Computed values

rigid-ion Morse (force field) predicts that cubic BaZrO3 in Pm-3m (+2.25% uniaxial strain along [001]) has an energy difference ΔE with respect to the unstrained lattice of 7.323 meV per atom and a uniaxial stress (+ tensile, − compressive) of 6.775 GPa.
MACE-MPA-0 (machine-learned potential) predicts that InGa2AlO6 in Cm (+2% biaxial strain in the (010) plane, other dimensions held) has an energy difference ΔE with respect to the unstrained lattice of 9.117 meV per atom and an average in-plane stress (tensile positive) of 6.021 GPa.
GGA-PBEsol gives Sc4In2GaAlN8 in Cm (+4.5% uniaxial strain along [010]) an energy difference ΔE with respect to the unstrained lattice of 20.89 meV per atom and a uniaxial stress (+ tensile, − compressive) of 13.19 GPa.
PET-MAD-S 1.6 (machine-learned potential) gives aluminium orthophosphate (AlPO4) in I-4, No. 82 (+1% biaxial strain in the (001) plane) an energy difference ΔE with respect to the unstrained lattice of 0.451 meV per atom and an average in-plane stress (tensile positive) of 0.450 GPa.
GGA-PBEsol predicts that Li2BaTa2O7 in I4/mmm, No. 139 (-0.75% uniaxial strain along [110]) has an energy difference ΔE with respect to the unstrained lattice of 0.554 meV per atom and a uniaxial stress (+ tensile, − compressive) of -1.870 GPa.
MACE-MPA-0 (machine-learned potential) predicts that HfNb2N3 in I4/mmm, No. 139 (+1.5% biaxial strain in the (110) plane) has an energy difference ΔE with respect to the unstrained lattice of 9.099 meV per atom and an average in-plane stress (tensile positive) of 8.160 GPa.
PET-OMat-S (machine-learned potential) gives Ti2TaW3 in P3m1, No. 156 (+1.6% biaxial strain in the (0001) plane) an energy difference ΔE with respect to the unstrained lattice of 6.256 meV per atom and an average in-plane stress (tensile positive) of 3.741 GPa.
PET-OMat-S (machine-learned potential) gives a sheet of VS2 (+0.75% uniaxial strain along a shortest lattice vector) an energy difference ΔE with respect to the unstrained lattice of 0.413 meV per atom and a uniaxial stress (tension positive) of 0.585 N/m.
EAM (force field) gives FePtNi2 in Pmmm, No. 47 (-1.2% biaxial strain in the (001) plane) an energy difference ΔE with respect to the unstrained lattice of 3.268 meV per atom and an average in-plane stress (tensile positive) of -3.798 GPa.
PET-OMAD-S (machine-learned potential) predicts that hexagonal cupric selenide (+2.4% biaxial strain in the (0001) plane, other dimensions held) has an energy difference ΔE with respect to the unstrained lattice of 13.68 meV per atom and an average in-plane stress (tensile positive) of 4.445 GPa.
GGA-PBEsol gives ordered Ga0.75Al0.25As in R3m, No. 160 (+2% uniaxial strain along [1-100], other dimensions held) an energy difference ΔE with respect to the unstrained lattice of 3.686 meV per atom and a uniaxial stress (+ tensile, − compressive) of 2.562 GPa.
PET-OMAD-S (machine-learned potential) predicts that Pt10Tl2AsP in Pmmm, No. 47 (-0.8% uniaxial strain along [100]) has an energy difference ΔE with respect to the unstrained lattice of 0.355 meV per atom and a uniaxial stress (+ tensile, − compressive) of -0.872 GPa.
GGA-PBE gives galena (PbS) in Fm-3m (+3% uniaxial strain along [110]) an energy difference ΔE with respect to the unstrained lattice of 4.542 meV per atom and a uniaxial stress (+ tensile, − compressive) of 1.824 GPa.
PBEsol+D3(BJ) gives LiBeAs in P4/nmm (+0.75% biaxial strain in the (110) plane) an energy difference ΔE with respect to the unstrained lattice of 0.448 meV per atom and an average in-plane stress (tensile positive) of 0.689 GPa.
GFN1-xTB (tight binding) gives Bi2Se in I4_1/amd, No. 141 (+1.5% uniaxial strain along [001], other dimensions held) an energy difference ΔE with respect to the unstrained lattice of 3.030 meV per atom and a uniaxial stress (+ tensile, − compressive) of 2.002 GPa.
PET-OMat-S (machine-learned potential) gives MoGeSi in Cmcm, No. 63 (+2.25% shear strain between [100] and [010]) an energy difference ΔE with respect to the unstrained lattice of 3.159 meV per atom and a shearing stress of 3.157 GPa.
PET-OMat-S (machine-learned potential) predicts that PdNi2 in P-3m1, No. 164 (+1% uniaxial strain along [0001]) has an energy difference ΔE with respect to the unstrained lattice of 1.034 meV per atom and a uniaxial stress (+ tensile, − compressive) of 2.644 GPa.
SevenNet-0 (machine-learned potential) gives PtNi3Al4 in Pm, No. 6 (+3% uniaxial strain along [010], other dimensions held) an energy difference ΔE with respect to the unstrained lattice of 7.813 meV per atom and a uniaxial stress (+ tensile, − compressive) of 6.326 GPa.
CHGNet 0.3.0 (machine-learned potential) gives TiGeSi in F222, No. 22 (+3% uniaxial strain along [100], other dimensions held) an energy difference ΔE with respect to the unstrained lattice of 7.530 meV per atom and a uniaxial stress (+ tensile, − compressive) of 5.722 GPa.
revTPSS gives skutterudite rhodium triantimonide (+2.4% biaxial strain in the (001) plane, other dimensions held) an energy difference ΔE with respect to the unstrained lattice of 20.30 meV per atom and an average in-plane stress (tensile positive) of 5.154 GPa.
SevenNet-l3i5 (machine-learned potential) predicts that CdZn3SSe3 in R3m, No. 160 (+1% uniaxial strain along [1-100]) has an energy difference ΔE with respect to the unstrained lattice of 0.397 meV per atom and a uniaxial stress (+ tensile, − compressive) of 0.536 GPa.
PET-OMat-S (machine-learned potential) gives BiSc2InN4 in P4/mmm, No. 123 (-2% biaxial strain in the (001) plane) an energy difference ΔE with respect to the unstrained lattice of 11.22 meV per atom and an average in-plane stress (tensile positive) of -6.973 GPa.
SevenNet-0 (machine-learned potential) predicts that lutetium(III) fluoride (LuF3) in P-3m1, No. 164 (-2.4% uniaxial strain along [0001]) has an energy difference ΔE with respect to the unstrained lattice of 8.103 meV per atom and a uniaxial stress (+ tensile, − compressive) of -8.174 GPa.
GGA-PBEsol predicts that soda niter (NaNO3) (-0.5% uniaxial strain along [11-20]) has an energy difference ΔE with respect to the unstrained lattice of 0.070 meV per atom and a uniaxial stress (+ tensile, − compressive) of -0.197 GPa.